reaction Ru(dmbd)(CO)2* → Ru(dmbd)(CO)* + CO* on Al/Ru-terminated RuAl(110), dmbd: 2,3-dimethylbutadiene by rev-vdW-DF2 (remark: this method missed its lab check) => ETS − EIS, with the adsorbed reactant as initial state 0.27 eV
Co(CO)4* → Co(CO)3* + CO* on the (100) face of CoSi, Co/Si-terminated, with 2.6 N(CH3)2 nm⁻² preadsorbed, 1.17 nm² cell by rev-vdW-DF2 (remark: this method missed its lab check on clean surfaces' barriers; an adsorbed state may be short-lived; it may split as it lands; the barrier may be too high, as the path starts above the reactants' lowest state; the saddle is mainly another motion than the bond's breaking) => ETS − EIS, with the adsorbed reactant as initial state 0.46 eV
bond scission of adsorbed CHCC(O)CHCHCC that gives CHCCCHCHCC* and O* on rhodium (100) by optB88-vdW//rev-vdW-DF2 (remark: the same calculation in rev-vdW-DF2 missed its lab check) => ETS − EIS, with the adsorbed reactant as initial state 1.18 eV
*RhCl(CO)2 → *RhCl(CO) + *CO on RhAl(110) (Al/Rh-terminated, Rh precoverage 15.8 nm⁻²), 1.01 nm² cell by r2SCAN+rVV10//rev-vdW-DF2 (remark: the same calculation in rev-vdW-DF2 missed its lab check on clean surfaces' barriers; the surface itself rearranges) => ETS − EIS, with the adsorbed reactant as initial state 0.22 eV, energy of the activated complex relative to the reactant in the gas phase -4.32 eV
acetylacetonate complex Ir(acac)(CO)2* splitting into Ir(acac)(CO)* and CO* on Ir(211) precovered to 2.2 B per nm², 1.82 nm² cell, acac: acetylacetonate by RPBE//rev-vdW-DF2 => ETS − EIS, with the adsorbed reactant as initial state 0.42 eV, energy of the activated complex relative to the reactant in the gas phase -1.41 eV
*CH3CHCHC(CH3)O → *CH3CCHC(CH3)O + *H on the Co/Si-terminated CoSi2(110) facet by optB88-vdW//rev-vdW-DF2 (remark: the same calculation in rev-vdW-DF2 missed its lab check) => ETS − EIS, with the adsorbed reactant as initial state 0.98 eV, energy of the activated complex relative to the reactant in the gas phase -1.21 eV
reaction CpH* → (Cp)* + H* on Si-terminated HfSi(210) (axes b < c < a) by r2SCAN+rVV10//rev-vdW-DF2 (remark: the same calculation in rev-vdW-DF2 missed its lab check; the saddle is mainly another motion than the bond's breaking) => ETS − EIS, with the adsorbed reactant as initial state 0.45 eV, energy of the activated complex relative to the reactant in the gas phase -0.79 eV
reaction cyclo[CCCHCHCH]* → CCHCHCHC* on Al-terminated D023-ZrAl3(110) by rev-vdW-DF2 (remark: this method missed its lab check) => ETS − EIS, with the adsorbed reactant as initial state 0.98 eV
reaction SiH* → H* + Si* on Si-terminated Mo3Si(110) precovered with 8.9 C per nm², 1.35 nm² cell by RPBE//rev-vdW-DF2 (remark: the surface itself rearranges; the layer rearranges into a higher form than its reference, and a lower one may exist; the barrier may be far too high, as the path may not begin at the reactant's lowest pose; may include a further rebuilding of the surface) => ETS − EIS, with the adsorbed reactant as initial state 0.92 eV
the reaction Ti(cyclo[CCHCHCHCH])(CH3)2(Cp)* → Ti(CH3)2(Cp)* + cyclo[CCHCHCHCH]* on Si/Ti-terminated C54-TiSi2(131) (axes a < b < c) by optB88-vdW//rev-vdW-DF2 (remark: the same calculation in rev-vdW-DF2 missed its lab check; an adsorbate's ring lies on the surface, and has nearly left its metal) => ETS − EIS, with the adsorbed reactant as initial state 0.94 eV
surface reaction PF(ads) → F(ads) + P(ads) on Si-terminated Mo5Si3(110) by RPBE//rev-vdW-DF2 => ETS − EIS, with the adsorbed reactant as initial state 0.26 eV
MeCp-forming step cyclo[C(CH3)(SiCl2)CHCHCHCH]* → MeCp* + SiCl2* on Sc/Si-terminated ScSi (010) (axis lengths c < a < b) by r2SCAN+rVV10//rev-vdW-DF2 (remark: the same calculation in rev-vdW-DF2 missed its lab check; the path may rise further; the barrier may be far too high, as the path may not begin at the reactant's lowest pose; only an estimate, as no saddle converged; further bonds break past the saddle) => ETS − EIS, with the adsorbed reactant as initial state 0.30 eV
dissociation step *Ru(CO)4 → *Ru(CO)3 + *CO on H/Ru(0001) with 9.8 H atoms per nm² already on the surface, 1.02 nm² cell by rev-vdW-DF2 (remark: this method missed its lab check on clean surfaces' barriers; a ligand is bound by another atom than usual; it may split as it lands) => ETS − EIS, with the adsorbed reactant as initial state 0.16 eV
the reaction MoH2Cp2* → MoH2(Cp)* + (Cp)* on Mo(321) by r2SCAN+rVV10//rev-vdW-DF2 (remark: the same calculation in rev-vdW-DF2 missed its lab check; an adsorbate's ring lies on the surface, and has nearly left its metal; the saddle has no imaginary mode on a rigid slab; it probably has a faster way to split) => ETS − EIS, with the adsorbed reactant as initial state 0.00 eV
bond scission of adsorbed WOI3 that gives WI3* and O* on tungsten (110) by RPBE//rev-vdW-DF2 (remark: further bonds break past the saddle) => ETS − EIS, with the adsorbed reactant as initial state 0.28 eV
reaction HCl* → Cl* + H* on Si-terminated PtSi(011) (axes b < a < c) precovered with 10.1 Si per nm², 1.58 nm² cell by RPBE//rev-vdW-DF2 => ETS − EIS, with the adsorbed reactant as initial state 0.15 eV, ETS − E(separately adsorbed products) 1.79 eV, energy of the activated complex relative to the reactant in the gas phase 0.15 eV, coverage-induced shift of the transition-state energy from its clean-surface value, both relative to the gas phase -0.05 eV
the reaction AlH(N(CH3)2)2* → Al(N(CH3)2)2* + H* on Al/Cu-terminated θ-CuAl2(101) by r2SCAN+rVV10//rev-vdW-DF2 (remark: the same calculation in rev-vdW-DF2 missed its lab check) => ETS − EIS, with the adsorbed reactant as initial state 0.49 eV, energy of the activated complex relative to the reactant in the gas phase -2.21 eV
decomposition of surface-bound SiF3I to surface-bound SiF3 and I on Si-terminated ZrSi2(021) (c < a < b) by rev-vdW-DF2 (remark: this method missed its lab check; the saddle is mainly another motion than the bond's breaking) => ETS − EIS, with the adsorbed reactant as initial state 0.11 eV, energy of the activated complex relative to the reactant in the gas phase -0.30 eV
dissociation of adsorbed SiH3CH3 into adsorbed CH3 and SiH3 on Si-terminated NbSi2(10-12) with 16.3 preadsorbed F atoms per nm², 1.53 nm² cell by RPBE//rev-vdW-DF2 (remark: the surface itself rearranges; it may split as it lands; the layer has a lower arrangement that the search missed; the layer rearranges into a higher form than its reference, and a lower one may exist; may include a further rebuilding of the surface; a lower path, on which other bonds change too, may exist; the reactant is unbound in this method, so this means little) => ETS − EIS, with the adsorbed reactant as initial state 5.04 eV
splitting of SiH2CH3* into CH3* and SiH2* on the (010) face of NiSi terminated by nickel and silicon (b the shortest axis, c the longest) by optB88-vdW//rev-vdW-DF2 (remark: the same calculation in rev-vdW-DF2 missed its lab check; a bond is so stretched that an adsorbate may be little more than its pieces) => ETS − EIS, with the adsorbed reactant as initial state 0.84 eV
reaction SiH3CH3* → CH3* + SiH3* on Ru/Si-terminated CsCl-type RuSi(110) precovered with 3.1 PF3 per nm², 0.97 nm² cell by RPBE//rev-vdW-DF2 (remark: it may split as it lands; the surface itself rearranges) => ETS − EIS, with the adsorbed reactant as initial state 1.48 eV
Ta(CH3)Cl2* decomposition to TaCl2* and CH3* over the N-terminated (10-11) facet of epsilon-TaN by RPBE//rev-vdW-DF2 => ETS − EIS, with the adsorbed reactant as initial state 0.99 eV
the reaction AlH2(acac)* → AlH(acac)* + H* on Al-terminated Ni2Al3(10-11), acac: acetylacetonate by r2SCAN+rVV10//rev-vdW-DF2 (remark: the same calculation in rev-vdW-DF2 missed its lab check; a bond is so stretched that an adsorbate may be little more than its pieces) => ETS − EIS, with the adsorbed reactant as initial state 0.48 eV
the reaction SiH2Cl2* → SiHCl2* + H* on Si-terminated IrSi(011) (axes b < a < c) precovered with 10.2 F per nm², 1.57 nm² cell by RPBE//rev-vdW-DF2 (remark: the surface itself rearranges; the layer rearranges into a lower form than its reference; an adsorbed state may be short-lived; it may split as it lands; the layer has a lower arrangement that the search missed; counts from the reactant's rearranged layer; the search may have missed a lower arrangement of the layer; may include a further rebuilding of the surface; the reactant is unbound in this method, so this means little) => ETS − EIS, with the adsorbed reactant as initial state 0.63 eV